Simulation summary

formula & symmetry & system & functional & energy of formation [eV/atom] \\
\hline
YFe5O8 & F-43m & - & r2SCAN & -1.91 \\
O7 Ru1 Ta2 & #62 & - & r²SCAN+rVV10 & -2.52 \\
Cu2 Ni2 O5 & #156 & - & r²SCAN+U & -0.81 \\
Ir1 Si1 Te1 & #166 & without spin polarization & r²SCAN+rVV10 & -0.46 \\
Cr3 Ni3 V1 & #8 & - & r2SCAN & -0.10 \\
Ti24W32C39 & R3m & - & r2SCAN & -0.56 \\
N4 W1 Zr2 & #165 & - & r2SCAN & -1.31 \\
Be3 Hg1 O4 & #33 & - & r²SCAN+rVV10 & -2.14 \\